Computed values

We ran transition-state theory on ωB97M-V//PBE0-D3(BJ) on the gas-phase reaction Mg(OiPr)2 → Mg(OH)(OiPr) + propene (remark: not checked against measurements) and found that its log10 of the high-pressure-limit rate constant in s⁻¹ at 200 °C is -15.6, its log10 of the high-pressure-limit rate constant in s⁻¹ at 300 °C is -10.5 and its log10 of the high-pressure-limit rate constant in s⁻¹ at 400 °C is -6.9.
We ran scalar-relativistic r2SCAN on the isolated neutral S–Ta diatomic system (lowest state found, a positive value means Ta is the positive end of the dipole) and found that its μ at 2 Å separation is 3.04 D.
When the adsorbed product of the step SiMe3* → SiMe2* + Me* (earlier: SiMe3(NMe2) dissociates at its bond to NMe2) on clean Ru(0001) surface (coverage = 0.99/nm2) is calculated with r2SCAN on r2SCAN+rVV10 geometries (remark: the product may have lower forms), the work function after adsorption is 3.74 eV.
When the reaction tBuCOOH → O2CtBu* + H* (by O-H scission; tBuCOOH = pivalic acid) on bare Cu(111) (0.88 nm² cell) is calculated with r2SCAN+rVV10 (remark: not checked against measurements), the energy of the adsorbed products relative to the separated reactants is -1.30 eV.
When the reaction [C6H6N]* + Ru(PhEt)(Et-chd) → [C6H6N]Ru(PhEt)* + Et-chd (Ru(PhEt)(Et-chd) = (1-ethyl-1,4-cyclohexadiene)(ethylbenzene)ruthenium) at a full inhibitor layer of aniline (bound by aniline → C6H6N* + ½ H2; 4.5 per nm²), less one molecule per cell, on bare TiN(100) surface (lateral cell area: 1.78 nm²) is calculated with rev-vdW-DF2//r2SCAN+rVV10 (remark: not checked against measurements; from a constrained structure, not a true saddle; its electronic state is in doubt), the barrier height measured from the adsorbed state is 2.62 eV.
We ran r2SCAN+rVV10 on one Kr atom in phosphosilicate glass (P/Si molar ratio 0.125, simulated as Si32P4O74) (TS at one cell's bottleneck, 7 Si/2 P/9 O ring, center 1.93 Å from nearest undisplaced glass atom, min. contact Kr–O 2.66 Å) (remark: the glass is a bond-switching model) and found that its krypton partial charge from Bader analysis is 0.02 e, its maximum atomic displacement of the glass is 0.87 angstrom and its distortion energy of the glass matrix is 0.99 eV.
When the reaction PH3(g) → PH2* + H* (dissociative adsorption) at the two atoms of one dimer (bare Si and bare Si) on unpassivated, adsorbate-free Si(001) surface, 2×1 (2.36 nm² slab cell) is calculated with r2SCAN+rVV10 (remark: not checked against measurements), the E_ads of the unreacted molecule (negative = bound) is -1.30 eV and the reaction energy ΔE, separated reactants → product is -2.39 eV.
When the (V_As + V_Ga) complex in CuAu-I ordered InGaAs2 [No. 115] (In and Ga in alternate (001) planes (the real alloy is mostly random), charge 0, atom: As with 1 Ga at 2.43 Å and 2 In at 2.58 to 2.59 Å, 2.2 Å from the defect) is calculated with PBEsol ΔSCF on r2SCAN geometries (remark: such values missed their lab check; one k-point can split like atoms by about 0.3 eV), the ΔBE(As 3d) vs. defect-free bulk is -0.58 eV.
We ran PBEsol + Boltzmann transport with a constant mean free path on Na [Im-3m] (r2SCAN structure) (remark: the same calculation in r2SCAN missed its lab check) and found that its ordinary Hall effect (OHE) coefficient at 295 K (weak field, negative for electrons) is -2.35 ×10⁻¹⁰ m³/C.
We ran r2SCAN+rVV10 on WF6 adsorption on OH- and H-covered Ge(100)-2×1, one OH and one H per dimer, all OH on the same side of the row (associative (non-dissociative) adsorption at 0.78 nm⁻²) and found that its net atoms-in-molecules (Bader) charge on the adsorbate is -0.27 e and its vacuum level shift upon adsorption is 0.72 eV.
When the reaction SiHOCH(CH2N(CH3)2)(CH3)* → dmap* + SiH* on Ni/Si-terminated NiSi(010) (axes b < a < c) (dmap: 1-dimethylamino-2-propoxide) is calculated with RPBE//rev-vdW-DF2, the barrier height from the adsorbed reactant to the transition state is 0.19 eV.
We ran HSE06-D3(BJ)//r2SCAN+rVV10 on the reaction BuSH → SBu* + H* (by S-H scission; BuSH = butanethiol) on Cu2O(100) with 5.6 bridging OH/nm² (model of native copper oxide) (lateral cell area: 1.43 nm²) (remark: r2SCAN+rVV10 missed its lab check on barriers) and found that its barrier height measured from the adsorbed state is 0.73 eV and its TS energy relative to separated reactants is -0.13 eV.